First-principles data

Calculations on the (100) face of tetragonal CoAl$_{3}$ intermetallic (space group P4$_{2}$/mnm, No. 136) (9.3 Å thick layer) with DFT-LDA (remark: doubtful: it includes the strain energy of another functional's geometry) yield a surface energy γ of 2.18 J/m2.

Calculations on the (010) surface of CoPt2Ni3 (space group Cm) (3.9 Å film) with PBEsol+DMFT yield a maximum dynamically screened moment of a d shell in the paramagnetic state of 1.825 Bohr magnetons and a highest instantaneous on-site magnetic moment of the d electrons of 1.977 Bohr magnetons.

With HISS, we obtain for the (110) surface of Fr2Ni3S4 (space group Fmmm) (10.1 Å film) a calculated E$_{gap}$ of 0.98 eV.

With r2SCAN meta-GGA, we obtain for Ca2HfPbO6 (space group P21/c) an electron effective mass m* of 0.57 m_0.

With DFT (PBEsol), we obtain for Nb substituting for Ge (4-fold site) in Ge3N4 (space group I41/amd) (1 in 12) (remark: doubtful) a total magnetic moment per cell of 0.319 Bohr magnetons and a highest spin magnetic moment among all atomic sites of 0.149 Bohr magnetons.

With PET-MAD-S 1.6 (machine-learned potential), we obtain for tetragonal Po$_{3}$Ra (space group P4/mbm, No. 127) (remark: without LO-TO splitting) a highest phonon wavenumber at q = 0 (without LO–TO splitting) of 96 1/cm.

With DFT-LDA, we obtain for NaCl-type cerium monoxide (001) (12.3 Å thick layer) a D(E) averaged from about 0.2 eV below to about 0.2 eV above E$_{F}$ of 2.491 states/eV per atom.

Calculations on Ga substituting for Zn (GaZn) in tetragonal lanthanum iron zinc carbide La$_{2}$FeZnC (space group P4/mmm, No. 123) (sublattice concentration 1/6) with PET-OMat-S (machine-learned potential) yield a substitution energy E$_{sub}$ of -0.37 eV.

With HSE06 hybrid DFT, we obtain for the (10-10) surface of CaMgIn (space group P-62m) (6.9 Å film) a calculated E$_{gap}$ of 0.00 eV.

With DFT (PBEsol), we obtain for ZrMn4In (space group F-43m) a unit cell dimension a of 6.871 Å.

Calculations on a neutral Ta monovacancy (VTa) (16-fold site) in rhombohedral Ta$_{4}$Cr$_{9}$ intermetallic (space group R$\bar{3}$m, No. 166) (52-atom simulation cell) with DFT (PBEsol) yield a D(E) averaged from about 0.4 eV below to about 0.4 eV above E$_{F}$ of 0.922 states/eV per atom.

With MACE-MPA-0+D3(BJ) (machine-learned potential), we obtain for Sr2ZnO2I2 (space group I4/mmm) a lowest ω$_{opt}$(Γ) (< 0 if imaginary) of 56.60 1/cm.

Calculations on the (11-20) surface of GaBN2 (space group P3m1) (7.2 Å film) with SevenNet-0 (machine-learned potential) yield a surface energy γ of 0.44 J/m2.

Calculations on BaScAuS3 (space group Cmcm) with r2SCAN meta-GGA yield an electron effective mass m* of 1.05 m_0.

Calculations on a neutral Nb-on-Sb antisite in GeNb2SiSb2 (space group P-4m2) (24-atom cell, from the pure elements) with HSE06 hybrid DFT (remark: doubtful: it includes the strain energy of another functional's geometry) yield a formation energy E$_{f}$ of 2.60 eV.

With DFT-LDA, we obtain for a neutral Sb interstitial in InSb2Se3 (space group P-3m1) (48-atom cell, from the pure elements) (remark: doubtful: it includes the strain energy of another functional's geometry) a formation energy E$_{f}$ of 1.60 eV.